According to transition-state theory on RPBE with r2SCAN+rVV10's prefactor, a single Cu adatom at an A-type step on Cu(111) with Ag in every other edge site (remark: the same calculation in r2SCAN+rVV10 missed its lab check on barriers; the added element's arrangement is assumed) has a hop-over (roll-over) step-descent rate per path at 25 °C of 76 s⁻¹, a hop-over (roll-over) step-descent rate per path at 100 °C of 10000 s⁻¹, a hop-over (roll-over) step-descent rate per path at 250 °C of 2.6e+06 s⁻¹ and a hop-over (roll-over) step-descent rate per path at 400 °C of 5.8e+07 s⁻¹.